[ωB97X-D3(BJ)] vapor-phase ligand metathesis of Ti(CH₃)₃F with Al(CH₃)₃ giving Ti(CH₃)₄ and Al(CH₃)₂F: R_Ti–F (reacting bond in reactant 1) = 1.77 Å, MBO(Ti–F) for the reacting bond in the first reactant = 0.94, first reactant's Hirshfeld charge on titanium = 0.61 e, second reactant's reacting Al–C bond length = 1.96 Å, Al–C Mayer bond order in the second reactant (reacting bond) = 1.05, Hirshfeld charge on Al in the second reactant = 0.59 e